DFT results

Compound & Space group & Theory & Volumetric mass density [g/cm^3] & Cohesive energy (E$_{coh}$) [eV atom⁻¹] & DOS at the Fermi level [per eV per atom] \\
\hline
Mg$_2$Hf$_5$N$_8$ & C2/m & r2SCAN & 9.66 & 6.55 & 0.007 \\